{"compound": "Y3Co2Cu", "space_group": "P4/mmm, tetragonal", "method": "r2SCAN", "states at the Fermi level per eV per atom of its element (Y 4d)": 0.55, "states at the Fermi level per eV per atom of its element (Co 3d)": 0.21, "states at the Fermi level per eV per atom of its element (Cu 3d)": 0.10}